DFT results

crystal	case	theory	remark	result
CHCCHCHCHCCH(ads) → CHCCHCHCHCC(ads) + H(ads) on the Rh(100) surface	-	optB88-vdW//rev-vdW-DF2	the same calculation in rev-vdW-DF2 missed its lab check	activation energy (Ea) relative to the adsorbed reactant state 0.94 eV
reaction Ru(C2H5)Cp(CO)2* → RuCp(CO)2* + C2H5* on Ru(10-15) precovered with 8.9 NH per nm²	surface cell area 1.69 nm²	optB88-vdW//rev-vdW-DF2	the same calculation in rev-vdW-DF2 missed its lab check on clean surfaces' barriers	activation energy (Ea) relative to the adsorbed reactant state 1.66 eV; energy of the activated complex relative to the reactant in the gas phase 0.11 eV
the reaction AlHCl2* → AlHCl* + Cl* on Al-terminated Ni2Al3(10-11)	-	optB88-vdW//rev-vdW-DF2	the same calculation in rev-vdW-DF2 missed its lab check	activation energy (Ea) relative to the adsorbed reactant state 0.48 eV; energy of the activated complex relative to the reactant in the gas phase -1.98 eV
surface reaction Si₂H₆_ads → SiH₃SiH₂_ads + H_ads on Mo(321) with 10.8 × 10¹⁴ cm⁻² of preadsorbed F	surface cell area 1.11 nm²	optB88-vdW//rev-vdW-DF2	the same calculation in rev-vdW-DF2 missed its lab check on clean surfaces' barriers; an adsorbate has partly split; an adsorbed state may be short-lived; it may split as it lands; the saddle is mainly another motion than the bond's breaking	activation energy (Ea) relative to the adsorbed reactant state 0.13 eV